Calculated properties

## GaP (space group F-43m) doped with Se to 1.5×10²¹ cm⁻³ (6.25% substitution of P), periodic array of neutral dopants, at the undoped r2SCAN lattice, no spin-orbit coupling
HSE06 on r2SCAN geometries results
remark: not checked against measurements
Fermi level position above the conduction band edge of the undoped host in the rigid-band approximation (RBA) at the same electron count: 0.336 eV
DOS at the Fermi level in the rigid-band approximation (undoped host, same electron density): 8.9e+21 per eV per cm³

## the aqueous cleavage of the Si-N bond of Si(NH2)3-NHBH2 (a cluster model of SiBN) by HF2⁻, 3 further explicit waters, etchant at 1 mol/L, associative path
r2SCAN-D4/SMD//B3LYP-D4 results
remark: this method missed its lab check
G(TS1) − G(separated reactants) for Si–F bond formation with H transfer at 25 °C: 48.3 kJ mol⁻¹
free energy ΔG of the reaction intermediate referenced to infinitely separated reactants (adduct, 25 °C): 41.8 kJ mol⁻¹
ΔG_TS2 (Si-N breaking + H transfer, T = 25 °C, relative to the free reactants): 48.1 kJ mol⁻¹

## CaSi2 in R-3m, interstitial O next to a vacancy of Ca, in a hole beside the vacant site
DFT-r2SCAN results
remark: probably only metastable against splitting into two defects
relaxation volume in a 192-site supercell: 3.8 Å3
separation between the defect atom and its nearest Si neighbour: 1.63 angstrom
O defect to vacant-site-center distance: 2.46 angstrom
Bader net charge of the oxygen atom forming the defect: -1.60 e

## reaction RhCp(CO)2* → RhCp(CO)* + CO* on Rh(211) precovered with 11.2 H per nm², 1.78 nm² cell
rev-vdW-DF2 results
remark: this method missed its lab check on clean surfaces' barriers
energy of the activated complex relative to the reactant in the gas phase: -3.46 eV
change in transition-state energy from the clean surface, with both energies relative to the gas: 1.16 eV

## one NH3 molecule on free-standing monolayer h-BN with a 16-atom hole (four rings, fused as in pyrene) whose 10 rim atoms each carry one H, the relaxed defect's two sides differ, and one is called the upper
RPBE-D3(0) on r2SCAN+rVV10 geometries results
remark: r2SCAN+rVV10 missed its lab check on the few such cases measured
adsorption energy (in its physisorption well on the way out below, negative if bound): -0.340 eV
adsorption energy (in its physisorption well on the upper side on the way in, negative if bound): -0.370 eV

## the aqueous oxidation of the Si-Si bond of SiF-Si at a corner of a ten-atom cage cut from silicon and capped with H, as on a (111) face (a cluster model of silicon) by HO2⁻, 3 further explicit waters, etchant at 1 mol/L, multistep oxidation
r2SCAN-D4/SMD//B3LYP-D4 results
remark: this method missed its lab check; the change with temperature is unreliable
log10 of the Eyring rate constant per bond (s⁻¹) at 80 °C and 1 M etchant: 4.7

## Ru(0001), with a full layer of H in fcc hollows, C atom (in C16H41HfN4, which has no bond to the surface; bonded to 3 H and C; one of 8 alike) of reacted Hf(NEt2)4 (turned into C16H41HfN4 (with H from the slab, with no bond to the surface)), coverage 0.63 per nm²
r2SCAN ΔSCF on r2SCAN+rVV10 geometries results
remark: not checked against measurements; other products may be lower; the hole is probably overscreened in this small cell
core-level C 1s binding-energy shift (relative to C bonded to 3 H and C in gaseous Hf(NEt2)4, after adding the adsorbate-free surface's work function): 0.25 eV
final-state (screening) part of the C 1s shift (relative to C bonded to 3 H and C in gaseous Hf(NEt2)4, after adding the adsorbate-free surface's work function): -1.32 eV

## non-crystalline In–Ga–Zn oxide with [In]:[Ga]:[Zn] = 4:2:3, Ga atom (with a share of the trapped electrons; neighbours O at 1.89, 1.93 and 1.94 Å; nearest metal Zn at 2.68 Å; 1.66 Å from the defect) at an O vacancy holding one H (charge -1; as H on metal; the missing O was bonded to 1 In, 1 Ga and 2 Zn; nearest metals Ga at 1.7 Å, Zn at 1.9 Å, Zn at 1.9 Å, In at 2.6 Å and Ga at 3.2 Å)
DFT-r2SCAN results
remark: such values missed their lab check; a learned potential made the glass; metals trap two of the electrons, and in HSE06 such forms are almost never as stable as charge +1
⁷¹Ga quadrupole coupling constant (C_Q): -16.1 MHz
η_Q: 0.61

## non-crystalline In-Ga oxide of metal composition In:Ga = 1:5, O atom (bonded to 1 In and 2 Ga at 1.82 to 2.11 Å) (the lower in coupling of 2 such), defect-free, quenched sample 6
LAK on r2SCAN geometries results
remark: such values missed their lab check; a learned potential made the glass
¹⁷O quadrupole coupling constant (C_Q): 4.35 MHz

## tetragonal rutile SnO2, Nb_Sn-Al_Sn associate, charge +1, spin 1/2, about Cs symmetry, nucleus: Nb with 6 O at 1.89 to 2.08 Å, part of the defect, 4.69 Å from the atom with the most spin
r2SCAN on HSE06 geometries results
remark: transition-metal guests' couplings missed their lab check; in a test radical the isotropic part was over 25% off the all-electron value
⁹³Nb Fermi contact hyperfine coupling a_iso: -0.79 MHz
dipolar ⁹³Nb hyperfine coupling T (A∥ = A_iso + 2T): 0.14 MHz

## Al in Fm-3m, Cu_Al + B_i defect complex, 108-site supercell
RPBE on rescaled r2SCAN geometries results
remark: not checked against measurements; may not be converged with the k-mesh; only an order of magnitude, with no vibrational entropy
log10 of the equilibrium association constant K = [XY]/([X][Y]) in dilute solution at 100 °C (pair and free-solute concentrations per host atom): 1.8

## non-crystalline In-Ga oxide of metal composition In:Ga = 3:1, O atom (bonded to 4 In at 2.07 to 2.32 Å), defect-free, quenched sample 6
LAK on r2SCAN geometries results
remark: such values missed their lab check; a learned potential made the glass; the sign means little, as η is near 1
¹⁷O quadrupole coupling constant (C_Q): 1.95 MHz

## fluorinated (111) surface of cubic bixbyite In2O3 with 3.4 bridging F atoms per nm², F atom (in F5Mo; bonded to Mo, and to In of the surface; F-Mo 2.08 Å, F-surface In 2.12 Å) of reacted MoF6 (split into F5MoO (with O from the slab, on In) and F (on In)), coverage 0.56 per nm²
r2SCAN ΔSCF on r2SCAN+rVV10 geometries results
remark: not checked against measurements; other products may be lower
F 1s core-electron binding energy shift (ΔCEBE) relative to F bound to Mo in an isolated MoF6 molecule: -2.77 eV
ΔBE_initial(F 1s) vs. F bonded to Mo in MoF6(g): -1.92 eV
final-state effect on the F 1s core-electron binding energy shift from F bonded to Mo in gaseous MoF6: -0.85 eV

## tetragonal SrTiO3, Mo_Ti defect, net spin 1 μB at charge +1 and 2 μB at charge 0
DD-r2SCAN results
remark: the carrier changes its orbital on the way; depends on the cell's size; may include a distortion of the host itself; such barriers missed their lab check, and real ones can be far lower
classical activation energy for electron capture at charge +1, from the CC diagram: 0.00 eV
activation barrier for capture of an electron at charge +1, Marcus model: 0.00 eV
E_b (Marcus), hole capture, q = 0: 1.12 eV

## Ge(001) 2×1 surface without co-adsorbates, reaction CH3* + H* → CH4(g) (recombinative desorption) at facing atoms of two dimer rows (Ge-CH3 and Ge-H), 2.56 nm² cell
RPBE//r2SCAN+rVV10 results
remark: r2SCAN+rVV10 missed its lab check on barriers
forward reaction barrier, E_a,fwd: 1.91 eV
reverse barrier from the adsorbed products: 1.95 eV

## Hf in P6_3/mmc, Pt_Hf defect
DFT-r2SCAN results
magnetic moment on the Pt atom: 0 μ_B
relaxation volume: -10.6 Å3
shortest Pt-Hf interatomic distance: 3.04 angstrom

## one adsorbed Pd atom on an Pt(100) substrate
r2SCAN+rVV10 results
remark: this method missed its lab check on barriers
E_a for hopping along the fast-diffusion direction: 0.853 eV
activation energy for adatom exchange with a surface atom: 0.674 eV

## rearranged form of fluorinated monoclinic HfO2(-111), with F, after adsorbing 6.1 HF per nm², removal of one surface atom as H2O(g), 1.31 nm² cell
r2SCAN+rVV10 results
remark: not checked against measurements; a rebuilt layer, which a real surface needn't reach; an upper bound
E_removal (easiest site found, any ligands from the surface): 1.32 eV

## O interstitial near the amorphous Al2O3/amorphous InGaZn4O7 interface, 0.7 Å into the amorphous Al2O3 from interface 1, bonded to 1 Al + 3 Zn at charge +1, bonded to 1 Al + 1 Ga + 1 Zn at charge -2
DFT-r2SCAN results
remark: one site in one model; the defect moves or rebonds away from this site; not converged with the cell's size; the same calculation in HSE06 missed its lab check
effective correlation energy U (negative for negative-U behavior), charge state -1: 0.55 eV

## rutile TiO2 supercell (16 formula units) containing 1 interstitial H plus 1 In substituting for Ti, lowest arrangement found, stress-free, space group P1
r2SCAN+rVV10 results
remark: not checked against measurements; the rutile cell can't hold a distortion that may lower it
O weight at the valence band maximum (VBM): 0.98
Ti contribution to the conduction band minimum: 0.95
O contribution to the conduction band minimum: 0.05

## Ru2Al3 in I4/mmm, Ag on Al's site, the lowest of the inequivalent sites, rich limits set by the pure elements or spontaneous vacancies, ignoring other compounds
PBEsol on r2SCAN geometries results
remark: not checked against measurements
Ag impurity formation energy in the Ru-rich limit, referenced to bulk Ag: 1.33 eV
Ag impurity formation energy in the Al-rich limit, referenced to bulk Ag: 2.44 eV

## gaseous SeH(hmds), name: (bis(trimethylsilyl)amido)hydridoselenium
binary-encounter-Bethe (BEB) theory on Hartree-Fock orbitals with an ωB97M-V threshold results
remark: not checked against measurements
σ_ion (total, electron impact, 70 eV): 29.6 Å²
σ_ion (total, electron impact, 100 eV): 28.4 Å²
σ_ion (total, electron impact, 200 eV): 22.0 Å²
σ_ion (total, electron impact, 500 eV): 12.7 Å²
σ_ion (total, electron impact, 1000 eV): 7.61 Å²

## 2H-AlN, Zn_Al-C_N associate, charge -1, spin 1/2, about C3v symmetry, nucleus: Al with 4 N at 1.85 to 1.90 Å, 3.74 Å from the atom with the most spin, mean of 6 alike
r2SCAN on HSE06 geometries results
remark: the isotropic part lacks core polarization
isotropic component of the aluminum-27 hyperfine interaction: -1.38 MHz
²⁷Al dipolar hyperfine coupling b (A_∥ = a_iso + 2b): 0.32 MHz

## α-cristobalite SiO2(101) with a single-silanol surface concentration of 4.9 × 10¹⁴ cm⁻², reaction La-O-H* + ZnEt2 → La-O-ZnEt* + C2H6 (next cycle's ligand exchange; following O-H* + LaCp3 → O-La(C5H5)2* + CpH and then O-La(C5H5)2* + H2O → O-La(C5H5)(OH)* + CpH and then O-La(C5H5)(OH)* + H2O → O-La(OH)2* + CpH; the grafted La is bonded to two O and two OH of the surface), 1.63 nm² cell
rev-vdW-DF2//r2SCAN+rVV10 results
remark: r2SCAN+rVV10 missed its lab check on barriers; a higher saddle may lie on the way; the starting surface has a lower form
barrier height measured from the separated reactants: -0.50 eV
reverse barrier from the adsorbed products: 1.88 eV

## gas-phase ligand transfer Rh(hfacac)(CO)2 + AlH(CH3)2 -> RhH(CO)2 + Al(hfacac)(CH3)2, hfac: hexafluoroacetylacetonate
transition-state theory with Eckart tunneling on r2SCAN-D4//ωB97X-D3(BJ) results
remark: not checked against measurements; overstated, as the saddle lies below the reactants
log10(k_∞/cm³ molecule⁻¹ s⁻¹) at 100 °C: -11.8
log10(k_∞/cm³ molecule⁻¹ s⁻¹) at 200 °C: -12.5
log10(k_∞/cm³ molecule⁻¹ s⁻¹) at 300 °C: -12.9
log10(k_∞/cm³ molecule⁻¹ s⁻¹) at 400 °C: -13.2

## W(110) (clean surface), Cl atom (in ClSi; bonded to Si) of reacted SiCl2 (split into ClSi (on W) and Cl (on W)), coverage 0.88 per nm²
RPBE ΔSCF on r2SCAN+rVV10 geometries results
remark: its lab check passed, but had no case like this; other products may be lower
binding energy of the Cl 2p3/2 photoemission line (zero at the Fermi level, calibrated using one measured line): 198.99 eV

## Mo(110) (clean), band of the rock of CH3 bonded to In and Mo (mixed with the Mo-C stretch of CH3 bonded to In and Mo; the lower in wavenumber of 2 such; one mode per cell) at the reacting site after the step InMe3 → InMe2* + Me*, 1.1 nm² cell
DFT-PBEsol results
remark: such values missed their lab check in r2SCAN+rVV10; the product may have lower forms
harmonic frequency: 621 cm-1

## SiO2 on Si3N4, N atom (bonded to 3 Si at 1.75 to 1.90 Å; 3.2 Å from the defect's centre; 3.1 Å into the amorphous Si3N4 from the interface) at an O vacancy (charge 0; 0.3 Å into the amorphous Si3N4 from the interface) in a stack
PBEsol ΔSCF on HSE06 geometries results
remark: atoms' shifts narrowly missed their lab check; one small model of the interface
N 1s core-electron binding energy shift (ΔCEBE), zeroed at the interior average of the amorphous Si3N4 film without the defect: 0.37 eV
N 1s core-level shift in the initial-state approximation, relative to the average for atoms inside the amorphous Si3N4 in the absence of the defect: 0.66 eV
core-hole screening part of the nitrogen 1s XPS peak shift from the mean position inside the defect-free amorphous Si3N4 layer: -0.29 eV

## MgF2 in P4_2/mnm, rutile-type structure, in tension along [110], other stresses relaxed
DFT-r2SCAN results
remark: past the first instability in r2SCAN
elastic strain energy per atom under a tensile strain of 10%: 53.2 meV atom⁻¹
elastic strain energy per atom under a tensile strain of 12.5%: 76.9 meV atom⁻¹
elastic strain energy per atom under a tensile strain of 15%: 101.8 meV atom⁻¹
elastic strain energy per atom under a tensile strain of 17.5%: 126.8 meV atom⁻¹

## zircon-type HfSiO4, La_Hf-B_Si associate, charge 0, Cs symmetry, local vibrational mode: the highest of 3
DFT-r2SCAN results
proportion of the vibrational mode's kinetic energy localised on the boron of the defect: 0.63
kinetic energy distribution (KED) fraction for the more strongly contributing of 2 O atoms located 1.38 Å from the defect B: 0.16
kinetic energy distribution (KED) fraction for the more weakly contributing of 2 O atoms located 1.38 Å from the defect B: 0.15
inclination to the c axis of the motion of the boron atom in the defect: 90 °

## hexagonal La2O3 in P-3m1, vanadium (V, which isn't a vacancy) on La's site, charge +1, spin 1/2, about Cs symmetry, nucleus: La with 7 O at 2.33 to 2.72 Å, 3.4 Å from the atom with the most spin, mean of 2 alike
PBEsol on HSE06 geometries results
net spin within the atom's Voronoi cell: 0.002 electrons

## gallium vacancy near the interface of SiO2 with the two polar faces of Al0.25Ga0.75N, 5.8 Å into the Al0.25Ga0.75N from interface 1, the metal face, (0001), of Al0.25Ga0.75N against SiO2, at a site bonded to 4 N, Fermi level at the VBM of Al0.25Ga0.75N, against α-Ga
DFT-HSE06 results
remark: one site in one model; the defect moves or rebonds away from this site; not converged with the cell's size; an unsure charge correction; a hybrid's energy for a metal is a doubtful reference; not checked against measurements
formation energy, charge state +4: 4.39 eV